Computed values

We ran r²SCAN+D3(BJ) on the neutral Mg vacancy (V$_{\mathrm{Mg}}$) in tetragonal MgZn$_2$Se$_3$ (I-4m2, No. 119) (30-site supercell, all Δμ = 0 relative to the elemental phases) and found that its E$_{form}$ is 5.2 eV.
We ran PET-OMat-S (machine-learned potential) on a neutral Ni vacancy (5-fold site) in Ca2Ni3GaGe4 (P-4m2) (30-atom cell, from the pure elements) and found that its E$_{form}$ is 1.0 eV.